Computed values

## (OH + H)/Si(100)-(2×1) (one pair per dimer, all OH on one side of the row), O atom (in C4H12O4Ti; bonded to C and Ti, and to Si of the surface) of reacted Ti(OMe)4 (turned into C4H13O5Ti (with OH from the slab, on Si)), at a coverage of 0.85/nm²
HSE06 ΔSCF on r2SCAN+rVV10 geometries results
remark: its lab check passed, but had no case like this; the surface is metastable, as it has a lower form; other products may be lower
core-level O 1s binding energy (from the vacuum level of the adsorbate-free surface, calibrated to one measured line): 537.04 eV

## amorphous-phase HfO₂, reaction Hf-O + H2S → Hf-SH + H-O of one molecule with one Hf-O bond, product structure, from one representative bond of length 2.01 Å between the attacked Hf (bound to 5 O) and the departing O (bound to 3 Hf, at 104° and 137° to the bond)
r2SCAN+rVV10 results
remark: a learned potential made the glass; other bonds change too; the attacked bond doesn't fully break
distance from the attacked Hf to the leaving O: 2.10 Å
distance from the attacked Hf to the molecule's S: 2.40 Å
distance from the molecule's S to the transferred H: 4.00 Å
distance from the leaving O to the transferred H: 0.98 Å

## loss of one Br atom from adsorbed Hf(NH₃)Br₂ to the Hf/N-terminated HfN(100) surface, leaving Hf(NH₃)Br* and Br*
optB88-vdW//rev-vdW-DF2 results
remark: the same calculation in rev-vdW-DF2 missed its lab check
activation barrier from the adsorbed reactant: 0.67 eV

## the reaction H2O2* → OOH* + H* on Ir(111) precovered with 7.8 CO per nm², 1.03 nm² cell
harmonic transition-state theory on RPBE//rev-vdW-DF2 results
remark: the layer rearranges into a higher form than its reference, and a lower one may exist; any barrier to entering the layer is left out
log10 of the reaction probability per collision from the gas (300 °C, if the layer doesn't block it): -12.6

## α-cristobalite SiO₂(101) with 4.9 Q³ silanols/nm², N atom (in a molecule with no bond to the surface; bonded to 2 C and Si; accepting an H bond from O; one of 2 alike) of intact adsorbed SiH2(NMe2)2, at a coverage of 0.61/nm²
r2SCAN ΔSCF on r2SCAN+rVV10 geometries results
remark: its lab check passed, but had no case like this
core-level N 1s binding energy (from the vacuum level of the adsorbate-free surface, calibrated to one measured line): 404.69 eV

## intermediate of the gas-phase ligand exchange Nb(N(CH3)2)5 + Al(CH3)3 → Nb(N(CH3)2)4(CH3) + Al(N(CH3)2)(CH3)2, singlet state, off-pathway, with both old and new bonds present
r2SCAN-D4//ωB97X-D3(BJ) results
remark: not checked against measurements
enthalpy at 298 K relative to the separated reactants: -72.8 kJ/mol

## free-standing (201) slab of antipolar orthorhombic (Pbca) Hf₀.₅Zr₀.₅O₂ with 8 cation layers, indexed with a = 10.0 Å, b = 5.2 Å, c = 5.1 Å, alternating Hf/Zr layers, coverage of 6 H₂O per 75 Å² surface cell on each side
r2SCAN+rVV10 results
remark: not checked against measurements; some molecules are loosely bound and turn easily; sensitive to the arrangement of H
spacing between cation layers 7 and 8 (counted from the face with the higher vacuum level): 1.685 Å

## bromine-doped cubic ZnS (space group F-43m), 6.25% S-site substitution, 1.6×10²¹ cm⁻³, periodic neutral impurities, r2SCAN lattice of the undoped host, spin-orbit coupling neglected
TASK on r2SCAN geometries results
remark: the same calculation in HSE06 missed its lab check; the sampled k-points may miss some valleys
rise of the absorption edge (undoped host with as many electrons in jellium): 1.027 eV
optical effective mass (undoped host with as many electrons in jellium): 0.485 m_e
unscreened plasma energy (undoped host with as many electrons in jellium): 2.13 eV

## Ti(CH3)2Cp2 adsorbed on Si-terminated C54-TiSi2(111) precovered with 2.8 (Cp) per nm², slab area 1.82 × 10⁻¹⁴ cm² per cell
r2SCAN+rVV10//rev-vdW-DF2 results
remark: the same calculation in rev-vdW-DF2 missed its lab check on clean surfaces
adsorption energy (negative if bound): -0.85 eV
change in adsorption energy from the clean surface (positive if weaker): -0.15 eV

## corundum (alumina), N atom occupying an O lattice site neighboring a Zr atom occupying an Al lattice site, charge -1, spin 1/2, about C1 symmetry, nucleus: Al with 6 O at 1.80 to 2.02 Å, 3.21 Å from the atom with the most spin
r2SCAN on HSE06 geometries results
quadrupole coupling eQVzz/h of ²⁷Al: -4.57 MHz
net spin on the atom (in its Voronoi cell): 0.007 electrons

## Zn₂SnO₄ (P₄₁₂₂) with W replacing 12.5% of the Zn atoms, i.e. 3.1×10²¹ W atoms per cm³, ordered array of neutral impurities, 6 nearest-neighbor O, pure host's r2SCAN lattice, local symmetry 2, spin-orbit coupling neglected
LAK on r2SCAN geometries results
remark: not checked against measurements; one dopant per cell can't show mixed charge states
number of free electrons per dopant: 1

## C on Si's site near the interface of nitrided SiO2 on the polar faces of 4H-SiC, 1.1 Å into the 4H-SiC from interface 2, the C face, (000-1), of 4H-SiC against nitrided SiO2, at a site bonded to 2 C + 2 N
TASK results
remark: one site in one model; includes a wider rearrangement of the stack; its rebonding leaves an atom further out short of a bond; the same calculation in HSE06 missed its lab check
effective correlation energy U (charge 0): 0.85 eV